harmonic transition-state theory on optB88-vdW//rev-vdW-DF2 run on CH₃CH(CH₃)OH* → CH₃CH(CH₂)OH* + H* on Ru(0001) at a MeCp precoverage of 1.9 nm⁻², 1.59 nm² cell (remark: the same calculation in rev-vdW-DF2 missed its lab check on clean surfaces' barriers; any barrier to entering the layer is left out; may be too fast, as any rise to the separated fragments isn't counted) finished: decadic logarithm of the reactive sticking coefficient at 300 °C in the absence of blocking by the layer = -3.4
r2SCAN+rVV10 run on a parallel bilayer of Bi2Se3 midway between AbCaB CaBcA and AbCaB AbCaB stacking, sites lettered from the bottom, anions in capitals (remark: not checked against measurements) finished: energy relative to AbCaB CaBcA stacking = 33.94 meV per unit cell, interlayer distance between facing atomic planes = 3.064 Å
optB88-vdW//rev-vdW-DF2 run on Si₃H₈* → SiH₃SiHSiH₃* + H* over Si-terminated tetragonal MoSi₂(112) in the presence of 1.8 C₆H₆ per nm², 1.65 nm² cell (remark: the same calculation in rev-vdW-DF2 missed its lab check on clean surfaces' barriers; the clean surface's cell may differ in width; it binds differently on the clean surface) finished: transition-state energy relative to that on the clean surface, both referenced to the gas phase = 0.04 eV
r2SCAN on r2SCAN+rVV10 geometries run on amorphous Ta₂O₅ surface at a coverage of 4.7 OH per nm², Zr atom (in C9H17N2Zr; bonded to 2 N and 5 C, and to O of the surface) of the adsorbed product of the step O-H* + ZrCp(NMe2)3 → O-Zr(C5H5)(NMe2)2* + HNMe2, coverage 0.79 per nm² (remark: one small patch, and a learned potential made the glass; the surface is metastable, as it has a lower form; the product may have lower forms) finished: net Bader charge of the zirconium atom in the ground state = 2.31 e, q_Bader(Zr) with the core hole (hole charge included) = 2.21 e, increase in the adsorbate's Bader electron population with the core hole (an overestimate of the charge transfer) = 0.18
PBEsol on r2SCAN geometries run on TaTiN₂ in I4₁/amd, No. 141, Pt–vacancy pair moving on the N sublattice, an ordered alloy (remark: not checked against measurements; activation energies built on it missed their lab check) finished: energy barrier for migration parallel to [010] = 2.94 eV, Em (3D), upper bound = 3.01 eV, highest saddle-point energy for solute jumps, relative to the most stable solute–vacancy pair = 1.99 eV
HSE run on rutile SnO₂, Zn-for-Sn substitution (ZnSn), net spin 2 μB at charge 0 and 1 μB at charge -1 (remark: the same atoms are lower as another defect; the carrier changes its orbital on the way; from an extrapolated curve; such barriers missed their lab check, and real ones can be far lower) finished: classical barrier to electron trapping by the defect in charge state 0, from configuration-coordinate curves = 0.06 eV, ΔEb for hole capture, q = -1 (classical, from potential energy curves along the configuration coordinate) = 0.00 eV
r2SCAN+rVV10//rev-vdW-DF2 run on reaction Cu(hfac)(cod)* → Cu(hfac)* + cod* on Al-terminated θ-CuAl2(001) precovered with 3.8 C2H5 per nm², 1.83 nm² cell, cod: 1,5-cyclooctadiene, hfac: hexafluoroacetylacetonate (remark: the same calculation in rev-vdW-DF2 missed its lab check on clean surfaces' barriers; the surface itself rearranges; the layer rearranges into a higher form than its reference, and a lower one may exist; it binds differently on the clean surface; further bonds break past the saddle) finished: transition-state energy relative to that on the clean surface, both referenced to the gas phase = 0.22 eV
r2SCAN+rVV10//rev-vdW-DF2 run on step CH₃NH* → CH₃* + NH* on the (001) surface of η2-CuAl (b < c < a) with Al/Cu termination (remark: not checked against measurements) finished: reaction energy for separately adsorbed reactants and products = 0.05 eV
r²SCAN run on ZnSe, H interstitial adjacent to the H interstitial (Hᵢ–Hᵢ), charge 0, D2d symmetry, atom: the other of the defect's two H, with 1 H as neighbours finished: single-atom spring constant k_max along the stiffest direction with all other atoms clamped = 34.0 eV/Å², on-site IFC (intermediate axis, other atoms fixed) = 1.30 eV/Å², smallest eigenvalue of the on-site force-constant matrix with all other atoms held fixed = 0.45 eV/Å², harmonic ZPE(H) − ZPE(D) = 57 meV
LAK on r2SCAN geometries run on amorphous indium gallium zinc oxide with an atomic ratio of In:Ga:Zn = 3:2:1, O atom (bonded to 2 In, 1 Ga and 1 Zn; to 2 In and 1 Ga without the defect; 3.47 Å from the defect) at an O vacancy holding two H (charge +2; as one H on metal and a hydroxyl; the missing O was bonded to 2 In, 1 Ga and 1 Zn; nearest metals Zn at 1.8 Å, Ga at 1.9 Å, In at 2.8 Å, In at 2.8 Å and In at 3.2 Å) (remark: such values missed their lab check; a learned potential made the glass) finished: ¹⁷O quadrupolar coupling constant C_Q = 2.89 MHz
r²SCAN run on amorphous Ga-Zn oxide (Ga:Zn = 1:2), O atom (bonded to 2 Ga and 1 Zn; 3.61 Å from the defect) at an O vacancy (charge 0; the missing O was bonded to 1 Ga and 3 Zn; nearest metals Ga at 1.4 Å, Zn at 2.0 Å, Zn at 2.4 Å, Zn at 2.5 Å and Ga at 3.4 Å) (remark: not checked against measurements; a learned potential made the glass; includes a lasting rearrangement of the glass; with the core hole its sign may differ) finished: initial-state ΔBE(O 1s) vs. the O mean in the defect-free film = 0.10 eV, initial-state contribution to the O 1s binding energy shift, referenced to the same atom with no defect present = -0.42 eV
r2SCAN+rVV10//rev-vdW-DF2 run on N₂H₄(a) → NH₂NH(a) + H(a) on the Mo(321) surface with a preadsorbed iodine density of 6.3 atoms/nm², 1.11 nm² cell (remark: the same calculation in rev-vdW-DF2 missed its lab check on clean surfaces' barriers; the barrier may be too high, as the path starts above the reactants' lowest state) finished: forward barrier Ea,fwd, referenced to the adsorbed reactant = 0.54 eV, reverse reaction barrier with respect to separately adsorbed products = 1.45 eV, transition-state energy relative to that on the clean surface, both referenced to the gas phase = 0.41 eV
r²SCAN run on Ta on Hf's site near the interface of amorphous HfO2 on amorphous SiO2, 0.1 Å into the amorphous HfO2 from interface 2, at a site bonded to 7 O (remark: one site in one model; includes a wider rearrangement of the stack; the same calculation in HSE06 missed its lab check) finished: effective correlation energy U (negative for negative-U behavior), charge state 0 = -0.41 eV
r²SCAN run on amorphous gallium zinc oxide with an atomic Ga:Zn ratio of 5:1, O atom (bonded to 3 Ga; 3.27 Å from the defect) at interstitial H (charge +1; as a hydroxyl; nearest metals Ga at 2.3 Å, Ga at 2.4 Å, Ga at 2.7 Å, Ga at 2.9 Å and Ga at 3.0 Å) (remark: such values missed their lab check; a learned potential made the glass) finished: ¹⁷O quadrupolar coupling constant C_Q = 5.77 MHz, asymmetry ηQ of the quadrupole coupling tensor = 0.55
LAK on r2SCAN geometries run on amorphous In-Ga-Zn oxide (In:Ga:Zn = 2:1:1), O atom (bonded to 3 In and 1 Ga; 3.02 Å from the defect) at an O vacancy with one H 2.3 Å away (charge -1; as H on metal; the missing O was bonded to 1 In, 1 Ga and 1 Zn; the metals nearest to the vacant site are Ga at 1.6 Å, In at 1.8 Å, Zn at 2.6 Å, Zn at 2.9 Å and Ga at 3.4 Å) (remark: such values missed their lab check; a learned potential made the glass; metals trap two of the electrons, and in HSE06 such forms are almost never as stable as charge +1) finished: ¹⁷O quadrupolar coupling constant C_Q = 1.67 MHz
HSE run on amorphous HfO₂ on an amorphous Al₂O₃ substrate, O atom (bonded to 2 Al at 1.78 to 1.79 Å and 1 Hf at 2.04 Å; 3.3 Å from the defect's centre; 1.0 Å into the amorphous Al2O3 from the interface) at interstitial H (charge +1; 0.6 Å into the amorphous HfO2 from the interface) in a stack (remark: one small model of the interface; includes a wider rearrangement of the stack) finished: IAO partial charge on O in the ground state = -0.83 e
optB86b-vdW on r2SCAN geometries run on TiB₂ in P6/mmm, No. 191, vacancy-mediated migration of Sc, on Ti's site, paired with a vacancy of Ti (remark: not checked against measurements; activation energies built on it missed their lab check) finished: Em in the (001) plane = 5.93 eV, Em (3D), upper bound = 9.26 eV, highest saddle-point energy for solute jumps, relative to the most stable solute–vacancy pair = 5.17 eV
RPBE//rev-vdW-DF2 run on dissociation of adsorbed SiH₃CH₃ into adsorbed SiH₂CH₃ and H on the Si-terminated C54-TiSi₂(111) surface precovered with 1.7 C₆H₆/nm², 1.82 nm² cell (remark: an adsorbed state may be short-lived; the reactant is unbound in this method, so this means little) finished: forward barrier Ea,fwd, referenced to the adsorbed reactant = 0.14 eV
HSE06 on r2SCAN geometries run on amorphous indium zinc oxide with an atomic In:Zn ratio of 2:1, Zn atom (bonded to 5 O; 3.31 Å from the defect) at an O vacancy holding one H (charge -1; as H on metal; the missing O was bonded to 3 In; nearest metals In at 1.7 Å, In at 2.3 Å, In at 2.5 Å, In at 3.0 Å and In at 3.0 Å) (remark: such values missed their lab check; a learned potential made the glass; the structure isn't a minimum in HSE06; it may ionize in a larger cell; metals trap two of the electrons, and in HSE06 such forms are almost never as stable as charge +1) finished: zinc-67 quadrupolar coupling C_Q = -19.9 MHz
HSE06 ΔSCF on r2SCAN+rVV10 geometries run on SiO₂(101) (α-cristobalite, single SiOH: 4.9 nm⁻²), surface O atom (bonded to Si, and to Hf of the adsorbate; 0.3 Å below the adsorbate-free surface's top heavy atom) beside the adsorbed product of the step O-Hf(OEt)3* → O-HfH(OEt)2* + MeCH=O (earlier: Hf(OEt)4 monomer binds at O-H and loses OEt as EtOH), coverage 0.61 per nm² (remark: its lab check passed, but had no case like this; the product may have lower forms) finished: O 1s core ionization energy (relative to the vacuum level of the surface with no adsorbate, calibrated using one experimental peak) = 536.72 eV, O 1s BE shift from the substrate signal = -1.23 eV
ωB97X-D3(BJ) run on gaseous Nb(iPr)Cl4⁺, doublet, cation of: tetrachloro(isopropyl)niobium finished: Nb Hirshfeld charge = 0.80 e, Hirshfeld partial charge of the i-Pr group = 0.24 e, Hirshfeld charge q(Cl) per atom = -0.02 e, spin population (Hirshfeld) of the niobium atom = 0.15, iPr ligand Hirshfeld spin population = 0.74, integrated spin density on each Cl atom (Hirshfeld partitioning) = 0.04
DD-r2SCAN run on zinc-blende SiGe in F-43m, interstitial Cu, an ordered alloy, net spin 0 μB at charge +1 and 1 μB at charge 0 (remark: such values missed their lab check) finished: Eem^vert (e⁻ capture, initial q = +1) = 0.27 eV, vertical photoionization energy for electron emission from charge state 0 = 0.30 eV, vertical transition energy for radiative hole capture, initial charge state 0 = 0.80 eV, E_abs for hole photoemission to the valence band from q = +1 (vertical) = 0.83 eV
rev-vdW-DF2 run on CH₃ adsorbed on (100)-oriented, Co/Si-terminated CoSi after prior adsorption of 4.3 PF₃ per nm², 1.17 nm² cell finished: d(C_ads–Si_surf), shortest = 1.92 Å, d(C_ads–Co_surf), shortest = 2.31 Å, d(H_ads–Co_surf), shortest = 1.79 Å, longest C–H bond in the adsorbed species = 1.16 Å
r²SCAN run on amorphous indium gallium oxide with an atomic In:Ga ratio of 1:2, In atom (bonded to 7 O; 3.02 Å from the defect) at interstitial H (charge -1; as a hydroxyl; nearest metals Ga at 2.3 Å, Ga at 2.5 Å, In at 2.5 Å, Ga at 2.9 Å and In at 3.0 Å) (remark: not checked against measurements; a learned potential made the glass; metals trap two of the electrons, and in HSE06 such forms are almost never as stable as charge +1; includes a lasting rearrangement of the glass; without the cell's charged background, about 0.2 eV higher per unit of positive charge; with the core hole its sign may differ) finished: initial-state ΔBE(In 1s) vs. the In mean in the defect-free film = 0.53 eV, initial-state contribution to the In 1s binding energy shift, referenced to the same atom with no defect present = 0.55 eV
DD-PBE0 on HSE06 geometries run on Ge, substitutional Hg (HgGe), at the measured lattice, charge 0, spin 1, about C3v symmetry, nucleus: Hg with 4 Ge at 2.50 to 2.57 Å, part of the defect and with the most spin (remark: the ground state is unsure; probably depends on the cell's size; sensitive to the k-mesh) finished: N↑ − N↓ in the atom's Voronoi cell = 0.157 electrons
RPBE on r2SCAN geometries run on germanium interstitial in amorphous Ta₇₅Si₂₅, relaxed from the largest voids, mean over sites (remark: not checked against measurements; a learned potential made the glass) finished: solution energy relative to bulk Ge = 0.78 eV
r2SCAN + transition-state theory run on hydrogen interstitial defect in a-In-Si-O, In/Si = 14/1, 152-atom sample no. 1 (remark: a learned potential made the glass; the activation energy is too high, to judge by measurements on In-Ga-Zn oxides) finished: log10 D (cm²/s) at 100 °C, q = +1 = -18.8, log10 D (cm²/s) at 200 °C, q = +1 = -15.1, log10 D (cm²/s) at 300 °C, q = +1 = -12.7, log10 D (cm²/s) at 400 °C, q = +1 = -11.0
HSE06 ΔSCF on r2SCAN geometries run on amorphous gallium zinc oxide with an atomic Ga:Zn ratio of 1:5, O atom (neighbours Ga at 1.80 Å (which has 4 O), Ga at 1.83 Å (4 O), Zn at 2.14 Å (3 O); 3.13 Å from the defect) at interstitial H (charge -1; as H on metal; nearest metals Zn at 1.6 Å, Zn at 1.8 Å, Zn at 3.1 Å, Zn at 3.2 Å and Ga at 3.3 Å) (remark: not checked against measurements; a learned potential made the glass; usually not the lowest form at this charge; without the cell's charged background, about 0.2 eV higher per unit of positive charge) finished: O 1s binding energy relative to the average for oxygen in the defect-free film = 0.11 eV
HSE06 on r2SCAN geometries run on SiC in P6₃mc, No. 186, Mg on the Si sublattice at the C-terminated core of the Frank partial dislocation of vacancy character, 4H polytype, Burgers vector 1/4[0001], line along ⟨11-20⟩, fault plane (0001), lowest core structure found, one defect per 12.3 Å of line (remark: not checked against measurements) finished: ground-state charge of the core-segregated defect with EF at the middle of the band gap = -1 e, lowest-formation-energy charge state in the bulk crystal, EF at midgap = -2 e, Fermi level above the bulk VBM at which the defect at the core changes between charge states +1 and 0 = 1.29 eV, Fermi level above the bulk VBM at which the defect at the core changes between charge states 0 and -1 = 1.56 eV, Fermi level above the bulk VBM at which the defect at the core changes between charge states -1 and -2 = 2.14 eV, charge transition level ε(+1/0) in the bulk, relative to the VBM = 0.32 eV
ωB97M-V//ωB97X-D3(BJ) run on product complex of the gas-phase ligand exchange Co(tmeda)Cl2 + SiH(CH3)3 → CoH(tmeda)Cl + SiCl(CH3)3, quartet; tmeda: tetramethylethylenediamine (remark: not checked against measurements) finished: H − H(separated reactants) at 298 K = 37.9 kJ/mol
r2SCAN-D4/SMD//B3LYP-D4 run on the aqueous cleavage of the Si-Br bond of Si(SiH3)3-Br (a cluster model of silicon after a halogen's etch) by HF2⁻, no further explicit waters, etchant at 1 mol/L, associative path (remark: this method missed its lab check; rough, as its top isn't a saddle; with so few waters the barrier may be far off) finished: free energy of activation ΔG_act (25 °C, max. rise from reactants or any prior minimum) = 21.4 kJ/mol, log10(k_Eyring/s⁻¹) per bond at 25 °C with 1 mol/L etchant = 9.0
r2SCAN+rVV10 run on Si₅₂N₅₆H₁₆ supercell representing Si-rich amorphous SiN:H with 13 at% H, reaction Si-Si + H2 → Si-H + H-Si of one molecule with one Si-Si bond, at one 2.37 Å bond picked as typical, with the attacked Si bonded to 1 H, 2 N and 1 Si, and the leaving Si to 2 N and 2 Si at angles of 105°, 115° and 124° to the bond (remark: the glass is a bond-switching model; other bonds change too; the highest of 2 saddles; rough, as the saddle's unstable mode wasn't resolved; a higher saddle may lie on the way) finished: ZPE(TS) − ZPE(free gas) − ZPE(empty glass) = 0.13 eV